HSE06 hybrid DFT run on CsLiHgSe2 (I-4m2, no. 119) finished: theoretical direct band gap = 1.774 eV
RS-DDH run on titanite-type CaGe2O5 (C2/c), -3% uniaxial strain along [010] finished: theoretical direct band gap = 5.847 eV
r2SCAN meta-GGA run on YSc2GaN4 (Cmmm, no. 65), (001) plane strained biaxially by -2.4%, remaining dimensions unchanged finished: theoretical direct band gap = 0.746 eV
r2SCAN+SOC run on K2MgTe2 (Ibam) finished: theoretical direct band gap = 2.901 eV